Calculated properties

Calculations on Dy6Co2Sn (Immm) with DFT-PBE yield a ΔEf of -0.34 eV per atom.

Calculations on Sc2GaF9 (P-3m1) (-3.6% uniaxial strain along [0001], other dimensions held) with DFT-HSE06 yield a calculated Eg^dir of 9.262 eV and a σ_uniaxial (tensile > 0) of -5.082 GPa.

Calculations on NiAs-type AlP (P63/mmc) (-2.25% biaxial strain in the (11-20) plane, other dimensions held) with DFT-r2SCAN yield an electronic DOS in a window of about ±0.2 eV centered on the Fermi energy of 0.103 states/eV per atom, an E_strain of 14.82 meV per atom and an average in-plane normal stress (+ tensile, − compressive) of -6.933 GPa.

With MACE-MPA-0 (machine-learned potential), we obtain for AgAl6CuNi2 (P3m1) (remark: without LO-TO splitting) a top zone-centre optical mode of 346 1/cm.

With DFT-r2SCAN, we obtain for BeCu2PbSe4 (Ama2) a maximum distance from Se to its first-shell neighbors of 2.457 Å.

Calculations on AgAlCd2Se4 (P1) (P1-type order, 54% pairs of dissimilar atoms) with TASK yield a calculated band gap of 1.21 eV.

With DFT-PBEsol, we obtain for WMo3N4 (C2/m) an electronic DOS in a window of about ±0.2 eV centered on the Fermi energy of 0.441 states/eV per atom.

Calculations on F4LiNa2 (Fd-3m) with SevenNet-l3i5 (machine-learned potential) yield a lowest optical phonon frequency at Γ (imaginary shown as negative) of 54.76 1/cm.

With DFT-PBEsol, we obtain for D023 InPd3 (+1% axial strain in the [001] direction) a calculated band gap of 0.00 eV.

With DFT-PBEsol, we obtain for AsNp (Fm-3m) an a-axis lattice constant of 5.707 Å, a ρ_calc of 11.15 g/cm³ and a mean distance to the closest neighbouring atom of 2.853 Å. In experiments on AsNp (Fm-3m), a = 5.83 Å.

Calculations on Ca2IrZnO6 (R3) with MACE-MPA-0 (machine-learned potential) yield a ΔEf of -1.91 eV per atom.

With DFT-PBEsol, we obtain for BrILi2 (P4/mmm) a ΔEf of -1.51 eV per atom.

Calculations on HgSeTeZn (Pmn21) (+0.5% axial strain in the [100] direction) with PET-OMAD-S (machine-learned potential) yield an E_strain of 0.094 meV per atom and a σ_uniaxial (tensile > 0) of 0.218 GPa.

With DFT (LDA), we obtain for NiAs-type MoN (P63/mmc) an electronic DOS in a window of about ±0.2 eV centered on the Fermi energy of 0.447 states/eV per atom and a Fermi velocity averaged over the Fermi surface of 7.198 10⁵ m/s.

With DFT-HSE06, we obtain for Hg3S4Se2Zn3 (P3m1) a calculated Eg^dir of 0.731 eV.

Calculations on Ta3Hf2W3 (Immm) with optB86b-vdW yield an electronic DOS in a window of about ±0.2 eV centered on the Fermi energy of 1.039 states/eV per atom.

With HSEsol, we obtain for CaSnAs2O8 (C2/m) a calculated Eg^dir of 4.218 eV.

Calculations on Mo3Ta4 (I4/mmm) with DFT-r2SCAN yield a ΔEf of -0.17 eV per atom.

With HSE06+D3(BJ), we obtain for C10H4Br4N2 (Cc) (at p = 6 GPa) a calculated Eg^dir of 3.881 eV.

Calculations on Pt3Ni2CuAl6 (Cmmm) with DFT-PBEsol yield a ΔEf of -0.73 eV per atom.

With DFT-HSE06, we obtain for Cu7Pt2 (P-31m) a calculated band gap of 0.00 eV.

Calculations on CdI2-type Se2Sn (ε_biax = +1.5% in the (10-10) plane) with HSE06+D3 yield an electron effective mass m* of 0.38 mₑ. Experimentally, unstrained Se2Sn (trigonal, P-3m1) has an electron mass of 2.9 m_e (density-of-states).

Calculations on GaIn3P2Sb2 (Pm) (keeping the In3GaAs2Sb2 lattice) with DFT-r2SCAN yield an electronic DOS in a window of about ±0.2 eV centered on the Fermi energy of 0.076 states/eV per atom.

With DFT-PBEsol, we obtain for AgCo3Ru3 (R3m) (keeping the Ru3CuCo3 lattice) a mean distance to the closest neighbouring atom of 2.461 Å and a mean distance d_avg of the 12 nearest atoms from the Ag site of 2.681 Å.